Simulation summary

At the r²SCAN + spin-orbit coupling level, TaB (Cmcm) (remark: not checked against measurements) shows a ballistic conductance per unit area across the (001) plane of 0.485 ×10¹⁵ S/m², a ballistic conductance per unit area across the (100) plane of 0.383 ×10¹⁵ S/m², a ballistic conductance per unit area across the (010) plane of 0.478 ×10¹⁵ S/m², a ballistic conductance per unit area across the (110) plane of 0.399 ×10¹⁵ S/m², a ballistic conductance per unit area across the (101) plane of 0.426 ×10¹⁵ S/m² and a ballistic conductance per unit area across the (011) plane of 0.486 ×10¹⁵ S/m².

At the r2SCAN level, Pd5InP (P4/mmm) (r2SCAN structure) shows a ballistic conductance per unit area across the (001) plane of 0.298 ×10¹⁵ S/m², a ballistic conductance per unit area across the (100) plane of 0.218 ×10¹⁵ S/m², a ballistic conductance per unit area across the (110) plane of 0.230 ×10¹⁵ S/m², a ballistic conductance per unit area across the (101) plane of 0.241 ×10¹⁵ S/m² and a ballistic conductance per unit area across the (111) plane of 0.239 ×10¹⁵ S/m².

According to LAK, L10 CdPt (r2SCAN-relaxed structure) has a ballistic conductance per unit area across the (001) plane of 0.753 ×10¹⁵ S/m², a ballistic conductance per unit area across the (100) plane of 0.660 ×10¹⁵ S/m², a ballistic conductance per unit area across the (110) plane of 0.604 ×10¹⁵ S/m², a ballistic conductance per unit area across the (101) plane of 0.671 ×10¹⁵ S/m² and a ballistic conductance per unit area across the (111) plane of 0.645 ×10¹⁵ S/m².

At the r2SCAN level, cubic GaVNi2 (Fm-3m, no. 225) (r2SCAN-relaxed structure) (remark: the lattice has imaginary phonons at 295 K in one or more functionals) shows a ballistic conductance per unit area across the (001) plane of 0.652 ×10¹⁵ S/m², a ballistic conductance per unit area across the (110) plane of 0.669 ×10¹⁵ S/m² and a ballistic conductance per unit area across the (111) plane of 0.692 ×10¹⁵ S/m².

According to r²SCAN + spin-orbit coupling, heazlewoodite-type Ni3Se2 (r2SCAN-relaxed structure) has a ballistic conductance per unit area across the (0001) plane of 0.386 ×10¹⁵ S/m², a ballistic conductance per unit area across the (10-10) plane of 0.409 ×10¹⁵ S/m², a ballistic conductance per unit area across the (11-20) plane of 0.407 ×10¹⁵ S/m² and a ballistic conductance per unit area across the (10-11) plane of 0.414 ×10¹⁵ S/m².

According to LAK, tetragonal Ir5Sc2SiB2 (P4/mbm, no. 127) (r2SCAN-relaxed structure) has a ballistic conductance per unit area across the (001) plane of 0.559 ×10¹⁵ S/m², a ballistic conductance per unit area across the (100) plane of 0.172 ×10¹⁵ S/m², a ballistic conductance per unit area across the (110) plane of 0.175 ×10¹⁵ S/m², a ballistic conductance per unit area across the (101) plane of 0.530 ×10¹⁵ S/m² and a ballistic conductance per unit area across the (111) plane of 0.505 ×10¹⁵ S/m².

At the LAK level, β-ZrSi (Cmcm, no. 63) (relaxed using the r2SCAN functional, c the shortest axis and b the longest) shows a ballistic conductance per unit area across the (001) plane of 0.345 ×10¹⁵ S/m², a ballistic conductance per unit area across the (100) plane of 0.305 ×10¹⁵ S/m², a ballistic conductance per unit area across the (010) plane of 0.296 ×10¹⁵ S/m², a ballistic conductance per unit area across the (110) plane of 0.310 ×10¹⁵ S/m², a ballistic conductance per unit area across the (101) plane of 0.305 ×10¹⁵ S/m² and a ballistic conductance per unit area across the (011) plane of 0.348 ×10¹⁵ S/m².

At the PBEsol level, L12 ScPd3 (Pm-3m) (remark: not checked against measurements) shows a ballistic conductance per unit area across the (001) plane of 0.614 ×10¹⁵ S/m², a ballistic conductance per unit area across the (110) plane of 0.672 ×10¹⁵ S/m², a ballistic conductance per unit area across the (111) plane of 0.707 ×10¹⁵ S/m² and a ⟨G/A⟩ in the ballistic limit, averaged over all plane normals of 0.670 ×10¹⁵ S/m².

At the LAK level, orthorhombic AlPtLu (Pnma, no. 62) (r2SCAN-relaxed structure, b < a < c) shows a ballistic conductance per unit area across the (111) plane of 0.437 ×10¹⁵ S/m².

At the HSE06 level, tetragonal Ni2BaGe2 (I4/mmm, no. 139) (r2SCAN-relaxed structure) shows a ballistic conductance per unit area across the (001) plane of 0.275 ×10¹⁵ S/m², a ballistic conductance per unit area across the (100) plane of 0.624 ×10¹⁵ S/m², a ballistic conductance per unit area across the (110) plane of 0.573 ×10¹⁵ S/m², a ballistic conductance per unit area across the (101) plane of 0.621 ×10¹⁵ S/m² and a ballistic conductance per unit area across the (111) plane of 0.575 ×10¹⁵ S/m².

At the HSE06 level, cubic AgMgSb (F-43m, no. 216) (r2SCAN-relaxed structure) (remark: without dispersion, so weakly bound layers or chains may lie too far apart) shows a ballistic conductance per unit area across the (001) plane of 0.139 ×10¹⁵ S/m², a ballistic conductance per unit area across the (110) plane of 0.143 ×10¹⁵ S/m² and a ballistic conductance per unit area across the (111) plane of 0.144 ×10¹⁵ S/m².

According to PBEsol, L12 Ga3Sc (Pm-3m, no. 221) (r2SCAN-relaxed structure) has a ballistic conductance per unit area across the (001) plane of 0.831 ×10¹⁵ S/m², a ballistic conductance per unit area across the (110) plane of 0.830 ×10¹⁵ S/m² and a ballistic conductance per unit area across the (111) plane of 0.811 ×10¹⁵ S/m².

According to LAK, TaCoSi (Pnma) (r2SCAN structure, axes b < a < c) has a ballistic conductance per unit area across the (111) plane of 0.155 ×10¹⁵ S/m².

At the PBEsol level, orthorhombic NiP (Pbca, no. 61) (at the r2SCAN equilibrium geometry, lattice constants ordered a < c < b) shows a ballistic conductance per unit area across the (001) plane of 0.294 ×10¹⁵ S/m², a ballistic conductance per unit area across the (100) plane of 0.292 ×10¹⁵ S/m², a ballistic conductance per unit area across the (010) plane of 0.340 ×10¹⁵ S/m², a ballistic conductance per unit area across the (110) plane of 0.313 ×10¹⁵ S/m², a ballistic conductance per unit area across the (101) plane of 0.299 ×10¹⁵ S/m² and a ballistic conductance per unit area across the (011) plane of 0.315 ×10¹⁵ S/m².

According to r²SCAN + spin-orbit coupling, tetragonal PdZr2H2 (I4/mmm, no. 139) (r2SCAN-relaxed structure) has a ballistic conductance per unit area across the (001) plane of 0.742 ×10¹⁵ S/m², a ballistic conductance per unit area across the (100) plane of 0.769 ×10¹⁵ S/m², a ballistic conductance per unit area across the (110) plane of 0.788 ×10¹⁵ S/m², a ballistic conductance per unit area across the (101) plane of 0.781 ×10¹⁵ S/m² and a ballistic conductance per unit area across the (111) plane of 0.798 ×10¹⁵ S/m².

According to LAK, MoNi3 (Pmmn) (r2SCAN structure, axes a < c < b) has a ballistic conductance per unit area across the (111) plane of 0.687 ×10¹⁵ S/m².

According to LAK, orthorhombic Tl5Ca3 (Cmcm, no. 63) (r2SCAN-relaxed structure, b < a < c) has a ballistic conductance per unit area across the (001) plane of 0.288 ×10¹⁵ S/m², a ballistic conductance per unit area across the (100) plane of 0.277 ×10¹⁵ S/m², a ballistic conductance per unit area across the (010) plane of 0.247 ×10¹⁵ S/m², a ballistic conductance per unit area across the (110) plane of 0.278 ×10¹⁵ S/m², a ballistic conductance per unit area across the (101) plane of 0.280 ×10¹⁵ S/m² and a ballistic conductance per unit area across the (011) plane of 0.277 ×10¹⁵ S/m².

At the r²SCAN + spin-orbit coupling level, Heusler AlTaNi2 (r2SCAN-relaxed structure) (remark: the lattice has imaginary phonons at 295 K in one or more functionals) shows a ballistic conductance per unit area across the (001) plane of 0.587 ×10¹⁵ S/m², a ballistic conductance per unit area across the (110) plane of 0.622 ×10¹⁵ S/m² and a ballistic conductance per unit area across the (111) plane of 0.654 ×10¹⁵ S/m².

According to LAK, hexagonal BeZrSi (P6_3/mmc, no. 194) (r2SCAN-relaxed structure) has a ballistic conductance per unit area across the (0001) plane of 0.179 ×10¹⁵ S/m², a ballistic conductance per unit area across the (10-10) plane of 0.173 ×10¹⁵ S/m², a ballistic conductance per unit area across the (11-20) plane of 0.170 ×10¹⁵ S/m² and a ballistic conductance per unit area across the (10-11) plane of 0.175 ×10¹⁵ S/m².

At the LAK level, rhombohedral SnP3 (R-3m, no. 166) (r2SCAN-relaxed structure) shows a ballistic conductance per unit area across the (0001) plane of 0.334 ×10¹⁵ S/m², a ballistic conductance per unit area across the (10-10) plane of 0.231 ×10¹⁵ S/m², a ballistic conductance per unit area across the (11-20) plane of 0.236 ×10¹⁵ S/m² and a ballistic conductance per unit area across the (10-11) plane of 0.261 ×10¹⁵ S/m².

At the r²SCAN + spin-orbit coupling level, orthorhombic RhScGe (Pnma, no. 62) (r2SCAN-relaxed structure, b < a < c) shows a ballistic conductance per unit area across the (111) plane of 0.297 ×10¹⁵ S/m².

At the r²SCAN + spin-orbit coupling level, tetragonal Cu2MgY2 (P4/mbm, no. 127) (r2SCAN-relaxed structure) shows a ballistic conductance per unit area across the (001) plane of 0.594 ×10¹⁵ S/m², a ballistic conductance per unit area across the (100) plane of 0.598 ×10¹⁵ S/m², a ballistic conductance per unit area across the (110) plane of 0.587 ×10¹⁵ S/m², a ballistic conductance per unit area across the (101) plane of 0.645 ×10¹⁵ S/m² and a ballistic conductance per unit area across the (111) plane of 0.650 ×10¹⁵ S/m².

According to LAK, LaPdCd2 (Cmcm) (r2SCAN structure, axes a < c < b) has a ballistic conductance per unit area across the (111) plane of 0.398 ×10¹⁵ S/m².

According to r2SCAN, orthorhombic Ga2PdY (Cmcm, no. 63) (at the r2SCAN equilibrium geometry, lattice constants ordered a < c < b) has a ballistic conductance per unit area across the (111) plane of 0.495 ×10¹⁵ S/m².

According to r²SCAN + spin-orbit coupling, orthorhombic Al3NiY (Pnma, no. 62) (r2SCAN-relaxed structure, b < a < c) has a ballistic conductance per unit area across the (111) plane of 0.524 ×10¹⁵ S/m².

At the r2SCAN level, orthorhombic GaPtLa (Pnma, no. 62) (r2SCAN-relaxed structure, b < a < c) shows a ballistic conductance per unit area across the (111) plane of 0.343 ×10¹⁵ S/m².

At the PBEsol level, α-Ti (P6_3/mmc, no. 194) (remark: not checked against measurements; the lattice has imaginary phonons at 295 K in one or more functionals) shows a ballistic conductance per unit area across the (0001) plane of 0.737 ×10¹⁵ S/m², a ballistic conductance per unit area across the (10-10) plane of 0.626 ×10¹⁵ S/m², a ballistic conductance per unit area across the (11-20) plane of 0.648 ×10¹⁵ S/m², a ballistic conductance per unit area across the (10-11) plane of 0.658 ×10¹⁵ S/m² and a ⟨G/A⟩ in the ballistic limit, averaged over all plane normals of 0.670 ×10¹⁵ S/m².

According to PBEsol, orthorhombic Pb2Y (Cmcm, no. 63) (relaxed using the r2SCAN functional, c the shortest axis and b the longest) has a ballistic conductance per unit area across the (111) plane of 0.514 ×10¹⁵ S/m².

According to LAK, tetragonal Sn2Sc (I4_1/amd, no. 141) (r2SCAN-relaxed structure) has a ballistic conductance per unit area across the (001) plane of 0.286 ×10¹⁵ S/m², a ballistic conductance per unit area across the (100) plane of 0.508 ×10¹⁵ S/m², a ballistic conductance per unit area across the (110) plane of 0.493 ×10¹⁵ S/m², a ballistic conductance per unit area across the (101) plane of 0.506 ×10¹⁵ S/m² and a ballistic conductance per unit area across the (111) plane of 0.492 ×10¹⁵ S/m².

At the LAK level, orthorhombic AlPt2 (Pnma, no. 62) (r2SCAN-relaxed structure, b < a < c) shows a ballistic conductance per unit area across the (111) plane of 0.474 ×10¹⁵ S/m².

At the HSE06 level, cubic CdRuLa4 (F-43m, no. 216) (r2SCAN-relaxed structure) shows a ballistic conductance per unit area across the (001) plane of 0.181 ×10¹⁵ S/m², a ballistic conductance per unit area across the (110) plane of 0.182 ×10¹⁵ S/m² and a ballistic conductance per unit area across the (111) plane of 0.180 ×10¹⁵ S/m².

At the r²SCAN + spin-orbit coupling level, tetragonal Ag2Y (I4/mmm, no. 139) (r2SCAN-relaxed structure) shows a ballistic conductance per unit area across the (001) plane of 0.419 ×10¹⁵ S/m², a ballistic conductance per unit area across the (100) plane of 0.445 ×10¹⁵ S/m², a ballistic conductance per unit area across the (110) plane of 0.470 ×10¹⁵ S/m², a ballistic conductance per unit area across the (101) plane of 0.451 ×10¹⁵ S/m² and a ballistic conductance per unit area across the (111) plane of 0.467 ×10¹⁵ S/m².